According to r2SCAN+rVV10, SiH2Cl2 on amorphous Si2N2O with NH2, OH and NH surface densities of 1.7, 3.4 and 3.4 nm⁻² (molecularly adsorbed at 0.85 per nm²) (remark: one small patch, and a learned potential made the glass; the surface is metastable, as it has a lower form) has a total Bader charge summed over the adsorbate atoms, net of nuclear charge of -0.01 e and a vacuum-level change caused by the adsorbate of 0.37 eV.

At the r2SCAN (VASP) level, Be substituting for Ga at the (110) antiphase boundary in GaAs (gallium arsenide) [F-43m, #216] (with an in-plane translation away from the ideal structure, q = -1) shows a QTAIM charge of Be in the site adjacent to the fault plane of 1.5 e, a d_min(Be–As) at the site closest to the fault plane of 2.268 Å, a distance of the Be atom from its nominal position when occupying the site nearest the fault plane of 0.14 Å, a QTAIM charge of Be at a site remote from the fault of 1.5 e, a shortest Be–As bond length far from the fault of 2.288 Å and an off-site shift Δr(Be) at a site remote from the fault of 0.01 Å.

According to r2SCAN, Rh-site Cu at the [1-10] symmetric tilt Σ3 (112) grain boundary in CsCl-type RhAl (optimal segregation site, A = 0.87 nm² per solute atom) has a shortest Cu-Al distance from the solute of 2.52 Å, a shortest Cu-Rh distance from the solute of 2.65 Å, a net Bader charge of the Cu solute of -0.75 e and a copper solute atomic volume from Voronoi analysis of 13.7 Å3.

According to HSE06 (partly with r2SCAN force constants) + T-matrix and Boltzmann transport, P_Sb in GaSb (gallium antimonide) (charge state 0, 1×10²⁰ defects per cm³) (remark: the same calculation in r2SCAN missed its lab check) has a lattice thermal conductivity at 300 K with defect scattering from the mass difference only of 31.5 W/mK and a κ_lat at 300 K with the defect modeled as a pure force-constant perturbation of 36.2 W/mK.

At the transition-state theory on rev-vdW-DF2//r2SCAN+rVV10 level, the reaction AlMe3 → AlMe2* + Me* (AlMe3 = trimethylaluminium) on amorphous Al2O3 with 7.2×10¹⁴ OH/cm² (10 Pa gas pressure, 1.11 nm² cell) (remark: this method missed its lab check on sticking probabilities; includes a surface proton's move; one patch of a glass that a learned potential made; other bonds change too; the slab has a lower form; with estimated vibrations) shows a base-10 logarithm of the unimolecular rate constant from the adsorbed state in s⁻¹ at 250 °C of 6.6.

According to LDA, antipolar Pbca-ZrO2 with 6.25% of the host cations replaced by zinc and 3.12% of the oxygen sites left vacant to compensate (cell and ions relaxed to zero stress, single Zr30Zn2O62 SQS cell) (remark: not checked against measurements) has a shortest lattice parameter of the pseudocubic cell of 4.992 Å, a median of the three pseudocubic lattice parameters of 5.057 Å and a longest pseudocubic axis of 5.166 Å.

According to r2SCAN, interstitial H near the interface of Si3N4 on Si(001) (0.3 Å into the Si from interface 2, bonded to 1 N at charge +1, bonded to 1 Si at charge -1) (remark: one site in one model; one charge is only metastable; the H stays a proton, with its electrons on the stack's own atoms; the same calculation in HSE06 missed its lab check) has a thermodynamic transition level ε(0/-1) relative to the Si valence band maximum of -0.01 eV.

According to HSE06 ΔSCF on r2SCAN+rVV10 geometries, a C atom (in C3H7Cl3MoO; bonded to 3 H and C; one of 2 alike) of the adsorbed product of the step O-MoCl4* + iPrOH → O-MoCl3(OiPr)* + HCl (earlier: MoCl5 binds at O-H and loses Cl as HCl) on α-cristobalite SiO2(101) surface with 4.9 single silanol groups per nm² (0.61 nm⁻² coverage) (remark: its lab check passed, but had no case like this; the product may have lower forms) has a binding energy E_b of the carbon 1s level with respect to the vacuum level of the surface without adsorbates (calibrated to one measured line) of 290.46 eV.

At the CCSD(T) with measured sublimation enthalpies and rev-vdW-DF2's formation energy of the solid level, the reaction TiCpCl3(g) + 3/2 [AlCl3]2(g) + 9/2 H2(g) → TiAl(s) + AlCp(g) + AlCl3(g) + 9 HCl(g) shows a ΔH_r at 298 K of 12.73 eV.

At the HSE06 ΔSCF level, an O atom (bonded to 2 Si at 1.62 to 1.64 Å with an angle of 139°; 3.2 Å from the defect's centre; 1.6 Å into the amorphous SiO2 from the interface) at a Si dangling bond (backed by three Si, a centre of the Pb family) (charge -1; 1.2 Å into the Si from the interface) in a stack of (001)Si/SiO2 structure (model no. 2) (remark: atoms' shifts narrowly missed their lab check; one small model of the interface) shows an O 1s XPS peak shift toward higher binding energy from the average position inside the amorphous SiO2 before the defect is introduced of -1.41 eV.

According to HSE06 (partly with r2SCAN force constants) + T-matrix and Boltzmann transport, N_O in rutile tin dioxide (N_defect = 1e20 cm^-3, charge state -1, free-carrier scattering omitted) (remark: the same calculation in r2SCAN missed its lab check on dopants that give free carriers) has a mean rate of pure mass-difference scattering of phonons by defects at 1.5 THz of 0.00019 ns⁻¹, a mean rate of pure mass-difference scattering of phonons by defects at 2 THz of 0.00056 ns⁻¹, a mean rate of pure mass-difference scattering of phonons by defects at 3 THz of 0.0023 ns⁻¹, a mean rate of pure mass-difference scattering of phonons by defects at 4 THz of 0.0088 ns⁻¹, a mean rate of pure mass-difference scattering of phonons by defects at 6 THz of 0.18 ns⁻¹ and a mean rate of pure mass-difference scattering of phonons by defects at 8 THz of 4.0 ns⁻¹.

At the r2SCAN level, charge-compensated Ga-doped tetragonal ZrO2 (P42/nmc) with Ga on 6.25% of cation sites and vacancies on 1.56% of O sites (cell and ions relaxed to zero stress, single Zr30Ga2O63 SQS cell) (remark: the same calculation in r2SCAN+rVV10 missed its lab check) shows an ε_r^S (static, mean) of 46.9, a smallest principal component of the clamped static dielectric tensor of 19.0, an intermediate principal static κ at fixed strain of 54.5 and an ε_max^S (static, largest principal value) of 67.1.

At the CCSD(T)//ωB97X-D3(BJ) level, the process e⁻ + MoF2(NH2) → MoF2 + NH2⁻ (dissociative attachment, gas phase) (remark: not checked against measurements) shows a thermodynamic threshold energy at 0 K of 3.05 eV.

At the r2SCAN level, an O atom (bonded to 4 In; 3.05 Å from the defect) at an O vacancy holding one H (charge +1; as H on metal; the missing O was bonded to 2 In and 1 Ga; nearest metals Ga at 1.6 Å, In at 2.2 Å, In at 2.6 Å, In at 3.2 Å and In at 3.6 Å) in amorphous In-Ga-Zn oxide (In:Ga:Zn = 3:1:1) (remark: such values missed their lab check; a learned potential made the glass) shows an electric quadrupole coupling constant C_Q of the O-17 nucleus of 2.31 MHz and an EFG tensor asymmetry of 0.52.

According to PBE0-D3(BJ)//ωB97X-D3(BJ), the gas-phase dissociative electron attachment e⁻ + EtCOOH → CH3CH2CO⁻ + OH (parent molecule: propionic acid) (remark: not checked against measurements) has a thermodynamic threshold energy at 0 K of 4.36 eV.

At the ωB97M(2) with measured sublimation enthalpies and rev-vdW-DF2's formation energy of the solid level, the reaction Co(CH2CHCH2)(CO)3(g) + Al(C2H5)3(g) → CoAl(s) + 9/2 C2H4(g) + 3 CO(g) + H2(g) (remark: the same calculation in ωB97M-V missed its lab check) shows a ΔH_r at 298 K of 5.28 eV.

According to PBEsol on r2SCAN+rVV10 geometries, an isolated slab with 6 metal-atom layers built from bulk P42/nmc ZrO2 in the (001) orientation (indexed with a = 3.6 Å, b = 3.6 Å, c = 5.2 Å, coverage of 1 H2O per 26 Å² on each surface) (remark: not checked against measurements) has a bulk energy difference ΔE, parent phase minus monoclinic (P21/c) phase of 78.7 meV per cation.

At the harmonic transition-state theory on RPBE//rev-vdW-DF2 level, the reaction RhH(PF3)4* → Rh(PF3)4* + H* on Si-terminated MnP-type RhSi(011) (axes b < a < c) (remark: the reactant is unbound in this method, so this means little) shows a lg(k_fwd/s⁻¹) at 200 °C of 4.7, a lg(k_fwd/s⁻¹) at 300 °C of 6.1 and a lg(k_fwd/s⁻¹) at 400 °C of 7.0.

At the HSE06-D3(BJ)//r2SCAN+rVV10 level, the reaction O-H* + Ru(EtCp)2 → O-Ru(EtCp)* + EtCpH (Ru(EtCp)2 = bis(ethylcyclopentadienyl)ruthenium) at a full inhibitor layer of butylphosphonic acid (bound by BuPO3H2 + OH* → PC4H10O3* + H2O; 1.4 per nm²) on a-WO3 with 4.1 OH/nm² (W native oxide model) (surface cell area 1.46 nm²) (remark: not checked against measurements; one patch of a glass that a learned potential made) shows a reaction energy with the products still adsorbed, referenced to the separated reactants of 0.35 eV.

According to binary-encounter-Bethe (BEB) theory on Hartree-Fock orbitals with an ωB97M-V threshold, gaseous AuBr (name: gold monobromide) (remark: not checked against measurements; its ionization threshold is unsure; Hartree-Fock's electronic state may differ from DFT's) has a Maxwellian electron-impact ionization rate coefficient at T_e = 2 eV of 4.4e-16 m³/s, a Maxwellian electron-impact ionization rate coefficient at T_e = 3 eV of 3.2e-15 m³/s, a Maxwellian electron-impact ionization rate coefficient at T_e = 5 eV of 1.8e-14 m³/s and a Maxwellian electron-impact ionization rate coefficient at T_e = 10 eV of 8.3e-14 m³/s.

At the r2SCAN level, He_i in 3C-silicon carbide (lowest-energy state along the hop path) (remark: not checked against measurements) shows an Ω_rel at q = 0 of 3.9 Å3.

At the transition-state theory on rev-vdW-DF2//r2SCAN+rVV10 (no better than guessing on published processes) level, the initial uptake of tricarbonyl(trimethylenemethane)ruthenium after the inhibitor butylphosphonic acid (100 Pa; a layer with a one-molecule gap in each cell wherever it stays) on pristine Ru(0001) compared to a-TiO2 with a surface OH density of 4.1 per nm² (precursor pressure of 10 Pa) (remark: this method missed its lab check on sticking probabilities; first steps on ideal surfaces, not a film's selectivity; one patch of a glass that a learned potential made; this approach missed its lab check on selectivity; uptake on Ru(0001) is rough; uptake on TiO2 is rough) shows an orders of magnitude by which uptake on Ru(0001) is faster than on TiO2 at 150 °C of -5.6 and an orders of magnitude by which uptake on Ru(0001) is faster than on TiO2 at 250 °C of -4.6.

According to HSE06, near-interfacial V_O defect with one N atom added, a-SiO2 on a-InGaZnO4, model #2 (depth in a-SiO2 = 0.5 Å, relative to interface 2) (remark: one site in one model; this method missed its lab check) has a thermodynamic charge-state transition energy (+2/0) measured from the valence band top of amorphous InGaZnO4 of 1.81 eV.

At the PBEsol level, WC (tungsten carbide) [P-6m2, #187] (WC prototype, fully relaxed shear in the (0001)[1-100] slip system) (remark: the same calculation in r2SCAN missed its lab check) shows a theoretical strength in shear τ_th (first local maximum of the Cauchy stress) of 36.9 GPa.